optB88-vdW//rev-vdW-DF2 gives Ru(tmm)(CO)3 adsorbed on Ru(10-15) precovered with 8.9 NH per nm² (1.69 nm² cell, tmm: trimethylenemethane) (remark: the same calculation in rev-vdW-DF2 missed its lab check on clean surfaces; it may split as it lands) an adsorption energy penalty vs. the clean surface (positive = weaker binding) of 2.74 eV.
optB88-vdW//rev-vdW-DF2 predicts that Al(CH3CH(CH2)CH3)3 adsorbed on Al-terminated RuAl(100) precovered with 6.2 CO per nm² (in-plane cell area 1.61 nm²) (remark: the same calculation in rev-vdW-DF2 missed its lab check on clean surfaces; the layer rearranges into a higher form than its reference, and a lower one may exist; an adsorbed state may be short-lived; it binds differently on the clean surface) has an adsorption energy penalty vs. the clean surface (positive = weaker binding) of -0.11 eV.
optB88-vdW//rev-vdW-DF2 predicts that a MoOCl4 adsorbate on Si-terminated Mo3Si(110) bearing 5.2 I atoms nm⁻² (in-plane cell area 1.35 nm²) (remark: the same calculation in rev-vdW-DF2 missed its lab check on clean surfaces; it binds differently on the clean surface) has an adsorption energy penalty vs. the clean surface (positive = weaker binding) of 1.03 eV.
r2SCAN+rVV10//rev-vdW-DF2 predicts that an adsorbed C atom on the mixed Al–Sc termination of Al3Sc(111) in the presence of preadsorbed N (13.8 atoms nm⁻²) (in-plane cell area 1.16 nm²) (remark: the same calculation in rev-vdW-DF2 missed its lab check on clean surfaces; the surface itself rearranges; the layer rearranges into a higher form than its reference, and a lower one may exist; an adsorbed atom has sunk below the surface; an adsorbed state may be short-lived; the layer has a lower arrangement that the search missed; the layer is metastable; the clean surface was searched harder than the layer) has an adsorption energy penalty vs. the clean surface (positive = weaker binding) of 1.39 eV.
r2SCAN+rVV10//rev-vdW-DF2 gives MoF5 adsorbed on Mo(110) precovered with 10.7 Si per nm² (1.12 nm² cell) (remark: the same calculation in rev-vdW-DF2 missed its lab check on clean surfaces; a ligand has nearly left the adsorbed molecule; an adsorbed state may be short-lived; it may split as it lands) an adsorption energy penalty vs. the clean surface (positive = weaker binding) of 1.34 eV.
optB88-vdW//rev-vdW-DF2 gives adsorbed SiH2I on the Ni-terminated δ-phase Ni2Si(100) slab (lattice parameters b < a < c) with a preadsorbed CH2CHCH2 coverage of 2.9 nm⁻² (in-plane cell area 1.05 nm²) (remark: the same calculation in rev-vdW-DF2 missed its lab check on clean surfaces; a pose with a barely broken bond is lower; an adsorbed state may be short-lived) an adsorption energy penalty vs. the clean surface (positive = weaker binding) of 0.88 eV.
optB88-vdW//rev-vdW-DF2 gives MoF5 adsorbed on (112)-oriented, Si-terminated tetragonal MoSi2 after prior adsorption of 5.6 I atoms/nm² (in-plane cell area 1.24 nm²) (remark: the same calculation in rev-vdW-DF2 missed its lab check on clean surfaces; the surface itself rearranges; the layer rearranges into a higher form than its reference, and a lower one may exist; the search may have missed a lower arrangement of the layer; it binds differently on the clean surface) an adsorption energy penalty vs. the clean surface (positive = weaker binding) of 1.72 eV.
optB88-vdW//rev-vdW-DF2 gives SiHI2 adsorbed on Si-terminated MnP-type RhSi(011) (axes b < a < c) precovered with 4.4 PF3 per nm² (in-plane cell area 1.58 nm²) (remark: the same calculation in rev-vdW-DF2 missed its lab check on clean surfaces; an adsorbed state may be short-lived) an adsorption energy penalty vs. the clean surface (positive = weaker binding) of 1.50 eV.
rev-vdW-DF2 predicts that CH adsorbed on (112)-oriented, Si-terminated tetragonal WSi2 after prior adsorption of 4.8 Cl atoms/nm² (in-plane cell area 1.24 nm²) (remark: this method missed its lab check on clean surfaces; the surface itself rearranges) has an adsorption energy penalty vs. the clean surface (positive = weaker binding) of 0.06 eV.
optB88-vdW//rev-vdW-DF2 predicts that SiH2Cl2 on CoSi2(111), Si-terminated, precovered with acac (3.4 nm⁻²) (1.49 nm² cell, acac: acetylacetonate) (remark: the same calculation in rev-vdW-DF2 missed its lab check on clean surfaces; the surface itself rearranges; the layer rearranges into a lower form than its reference; an adsorbed state may be short-lived; the layer has a lower arrangement that the search missed; the clean surface's cell may differ in width) has an adsorption energy penalty vs. the clean surface (positive = weaker binding) of 0.09 eV.
r2SCAN+rVV10//rev-vdW-DF2 predicts that RhCp(CO)2 adsorbed on Rh(211) precovered with 7.9 O per nm² (in-plane cell area 1.78 nm²) (remark: the same calculation in rev-vdW-DF2 missed its lab check on clean surfaces; the layer rearranges into a higher form than its reference, and a lower one may exist; an adsorbate's ring lies on the surface, and has nearly left its metal; a bond is so stretched that an adsorbate may be little more than its pieces; it may split as it lands; the slab's lower magnetic state isn't used) has an adsorption energy penalty vs. the clean surface (positive = weaker binding) of 2.52 eV.
r2SCAN+rVV10//rev-vdW-DF2 gives AlH3(N(CH3)3) adsorbed on Al-terminated θ-CuAl2(001) precovered with 3.3 (Cp) per nm² (1.83 nm² cell) (remark: the same calculation in rev-vdW-DF2 missed its lab check on clean surfaces; the surface itself rearranges; an adsorbed state may be short-lived; the search may have missed a lower arrangement of the layer; the clean surface's cell may differ in width) an adsorption energy penalty vs. the clean surface (positive = weaker binding) of 0.95 eV.
RPBE//rev-vdW-DF2 predicts that adsorbed Co(CO)3(NO) on CoSi(100) (mixed Co/Si termination, 13.7 Si/nm² preadsorbed) (in-plane cell area 1.17 nm²) (remark: the same calculation in rev-vdW-DF2 missed its lab check on clean surfaces; an adsorbed state may be short-lived; a pose with a barely broken bond is lower; it may split as it lands; the clean surface was searched harder than the layer) has an adsorption energy penalty vs. the clean surface (positive = weaker binding) of 0.10 eV.
RPBE//rev-vdW-DF2 predicts that adsorbed Ni(CH2CHCH2)2 on NiSi(111) (mixed Ni/Si termination, CH3 precoverage 5.2 nm⁻²) (in-plane cell area 1.16 nm²) (remark: the same calculation in rev-vdW-DF2 missed its lab check on clean surfaces; it binds differently on the clean surface) has an adsorption energy penalty vs. the clean surface (positive = weaker binding) of 2.13 eV.
rev-vdW-DF2 predicts that H* on Ir(211) at an acac* precoverage of 2.2 nm⁻² (1.82 nm² cell, acac: acetylacetonate) (remark: this method missed its lab check on clean surfaces; the clean surface's cell may differ in width) has an adsorption energy penalty vs. the clean surface (positive = weaker binding) of 0.30 eV.
optB88-vdW//rev-vdW-DF2 predicts that adsorbed Al(CH3)2Cl on NiAl(110) (mixed Al/Ni termination, CH3 precoverage 7.5 nm⁻²) (in-plane cell area 0.94 nm²) (remark: the same calculation in rev-vdW-DF2 missed its lab check on clean surfaces; an adsorbed state may be short-lived; the layer has a lower arrangement that the search missed; it binds differently on the clean surface) has an adsorption energy penalty vs. the clean surface (positive = weaker binding) of 0.50 eV.